The reaction Ru(C6H6)(chd) → Ru(C6H6)* + chd (Ru(C6H6)(chd) = (benzene)(1,3-cyclohexadiene)ruthenium) at a full inhibitor layer of bis(dimethylamino)dimethylsilane (bound by SiMe2(NMe2)2 + H* → SiC4H12N* + C2H7N; 2.1 per nm²), less one molecule per cell, on amorphous SiO2 surface bearing 4.1 OH groups per nm² (lateral cell area 1.45 nm², under 10 Pa of gas) was studied in transition-state theory on ωB97M-V//r2SCAN+rVV10 (remark: not checked against measurements; from a constrained structure, not a true saddle; one patch of a glass that a learned potential made; the constraint may raise the top; the reference layer relaxed to a lower form; the slab has a lower form; the true top may be higher; with estimated vibrations), where its common logarithm of the forward reaction rate coefficient (per second, from the adsorbed state) at 250 °C equals -21.1.

The reaction MoCl5 → MoCl5* (between the inhibitors) at a full inhibitor layer of C6H6 (bound by C6H6 → C6H5* + ½ H2; 2.7 per nm²) on bare W(110) surface (lateral cell area 1.48 nm², under 10 Pa of gas) was studied in transition-state theory on rev-vdW-DF2//r2SCAN+rVV10 (remark: not checked against measurements; each molecule is taken to wait as the bound ion; from a constrained structure, not a true saddle; the adsorbed precursor is ionized, so this holds only at about one per cell; the inhibitors move aside, over an unknown barrier; the top may be a constrained point on the way into the layer; with estimated vibrations), where its common logarithm of the forward reaction rate coefficient (per second, from the adsorbed state) at 400 °C equals 2.5.

The reaction Ru(C6H6)(chd) → Ru(chd)* + C6H6* (Ru(C6H6)(chd) = (benzene)(1,3-cyclohexadiene)ruthenium) at a full inhibitor layer of butanethiol (bound by BuSH → C4H9S* + ½ H2; 5.7 per nm²), less one molecule per cell, on bare Ru(0001) surface (lateral cell area 1.57 nm², under 10 Pa of gas) was studied in transition-state theory on optB88-vdW//r2SCAN+rVV10 (remark: not checked against measurements; a structure isn't fully relaxed; an upper limit; from a constrained structure, not a true saddle; the true top may be higher; with estimated vibrations), where its common logarithm of the forward reaction rate coefficient (per second, from the adsorbed state) at 250 °C equals -6.0.

The reaction [C7H5O2]* + MoCl5 → Cl* + [C7H5O2]MoCl4 at a full inhibitor layer of benzoic acid (bound by PhCOOH + NH2* → C7H5O2* + NH3; 4.3 per nm²) on amorphous Si3N4 with 4.3×10¹⁴ cm⁻² NH2 and 4.3×10¹⁴ cm⁻² NH (lateral cell area 1.16 nm², under 10 Pa of gas) was studied in transition-state theory on optB88-vdW//r2SCAN+rVV10 (remark: not checked against measurements; from a constrained structure, not a true saddle; its edge-sharing tetrahedra may be unusually reactive; one patch of a glass that a learned potential made; the slab has a lower form; with estimated vibrations), where its common logarithm of the forward reaction rate coefficient (per second, from the adsorbed state) at 400 °C equals -21.1.

The reaction [C2H2N3]* + Mo(CO)6 → [C2H2N3]Mo(CO)5* + CO at a full inhibitor layer of 1,2,4-triazole (bound by triazole + OH* → C2H2N3* + H2O; 2.7 per nm²) on amorphous Al2O3 with 7.2 OH per nm² (1.11 nm² cell, gas at 10 Pa) was studied in transition-state theory on rev-vdW-DF2//r2SCAN+rVV10 (remark: not checked against measurements; an unconfirmed saddle; one patch of a glass that a learned potential made; the slab has a lower form; with estimated vibrations), where its common logarithm of the forward reaction rate coefficient (per second, from the adsorbed state) at 250 °C equals -2.7.

Within transition-state theory on rev-vdW-DF2//r2SCAN+rVV10, the reaction O-[C4H12NSi]* + Hf(NMe2)4 → O-Hf(NMe2)3* + [C4H12NSi]NMe2 (Hf(NMe2)4 = tetrakis(dimethylamido)hafnium) at a full inhibitor layer of bis(dimethylamino)dimethylsilane (bound by SiMe2(NMe2)2 + H* → SiC4H12N* + C2H7N; 1.7 per nm²) on amorphous HfO2 surface bearing 6.7 OH groups per nm² (lateral cell area 1.19 nm², under 10 Pa of gas) (remark: not checked against measurements; a higher saddle may lie on the way; an unconfirmed saddle; one patch of a glass that a learned potential made; other bonds change too; with estimated vibrations) is found to have a common logarithm of the forward reaction rate coefficient (per second, from the adsorbed state) at 250 °C of -11.0.

Within transition-state theory on optB88-vdW//r2SCAN+rVV10, the reaction O-H* + Mo(C6H6)2 → O-Mo(C6H6)(C6H6·H)* on Cu2O(100) with 5.6 bridging OH/nm² (model of native copper oxide) (lateral cell area 1.43 nm², under 10 Pa of gas) (remark: r2SCAN+rVV10 missed its lab check on sticking probabilities; a lower path may exist; with estimated vibrations) is found to have a common logarithm of the forward reaction rate coefficient (per second, from the adsorbed state) at 250 °C of -0.5.